wurtzite-structure GaN with 16.7% of its cation sites occupied by Y, (0001) layer biaxially strained by -2%, one Ga$_{40}$Y$_8$N$_{48}$ quasirandom cell, no configurational averaging | r²SCAN+rVV10 (remark: not checked against measurements) | √(C$_{33}$^D/ρ): 7.38 km s⁻¹
wurtzite-structure AlN with 8.33% of its cation sites occupied by In, σ = 0, single SQS configuration, Al$_{44}$In$_4$N$_{48}$ | DFT-PBEsol | √(C$_{33}$^D/ρ): 9.99 km s⁻¹